Calculated properties

When Nb replacing Ti in Ca1 O6 Sc2 Ti1 [R3, no. 146] (at the chemical potential limit most favorable to the defect) is calculated with r2SCAN with HSE06 band edges (remark: further charges may be stable), the formation energy with the Fermi level at midgap is -1.20 eV.